Simulation summary

r2SCAN gives CuZnGe (F-43m) a density of 7.179 g/cm³, an avg. NN distance rNN of 2.474 Å, a unit-cell edge length a of 5.713 Å and a Cu-site bond length averaged over the 8 nearest neighbours of 2.474 Å.

MACE-MPA-0 (machine-learned potential) gives YPt3P (I4mm) a G_Hill of 51.63 GPa, an E_VRH of 140.6 GPa, a C11 of 211.4 GPa, a C12 of 131.5 GPa, a C13 of 146.2 GPa and a C33 of 281.7 GPa.

r2SCAN gives ZrCo2P2 (I4/mmm) (remark: without LO-TO splitting) an ω_max(Γ) of 472 cm-1.

HSE06 gives Na₂LiAu₃C₆ (R32, No. 155) an average volume per atom of 20.2 Å^3/atom.

r²SCAN+SOC predicts that W3S8O (Cmmm) (at 2 GPa) has a density of states within about 0.4 eV of the Fermi energy of 0.476 states/eV per atom.

r²SCAN+D3(BJ) gives Y₂CuZnAs₂O₂ (P4̄m2, No. 115) an average volume per atom of 16.5 Å^3/atom.

r2SCAN predicts that PbF₂ (Fm3̄m, No. 225) has an isotropic Poisson ratio (VRH) of 0.357, an aggregate compressional wave velocity VP of 3.767 km s⁻¹, a polycrystalline shear wave velocity of 1.777 km s⁻¹ and a ΘD (elastic) of 230.3 K. Experimentally, it has a Poisson's ratio of 0.334 (fluorite, 298 K, Hill average of single-crystal elastic constants, resonance), a longitudinal speed of sound of 3.431 km/s (fluorite, single crystal, 300 K, Hill average of single-crystal constants, ultrasonic pulse), a transverse speed of sound of 1.72 km/s (fluorite, polycrystal) and a Debye temperature of 219 K (cubic).

PET-MAD-S 1.6 (machine-learned potential) predicts that Hg₂MgSSe₂ (P3m1, No. 156) has a B0 of 49 GPa.

HSE12s gives SrZn₂SnSi (I4mm, No. 107) a calculated bandgap of 0.00 eV.

r2SCAN predicts that Zn2LaSi2 (P4/mmm) (remark: doubtful) has a ρλ along the c-axis of 16.59 10⁻¹⁶ Ω m².

DD-r²SCANH predicts that CsNaPH (P3m1, No. 156) (at 1 gigapascals) has a calculated minimum direct energy gap of 2.993 eV.

AK13 gives Ba5Bi2OS (P4/mmm) a directional harmonic mean hole mass ⟨1/mh*⟩⁻¹ of 0.386 mₑ.

PET-OMAD-S (machine-learned potential) predicts that MgCu₂Se₂ (R3̄m, No. 166) has a frequency of the lowest Γ-point optical mode (negative values denote imaginary frequencies) of 67.34 cm-1.

PET-MAD-S 1.6 (machine-learned potential) predicts that Ca₅MgLa₄ (P2/m, No. 10) has an average volume per atom of 37.8 Å^3/atom.

HSE06 predicts that K2SnTaO6 (Fm-3m) has an average volume per atom of 13.1 Å^3/atom.

r²SCAN+SOC gives YZr₂Rh₃ (P4/mmm, No. 123) a formation enthalpy of -0.85 eV/atom.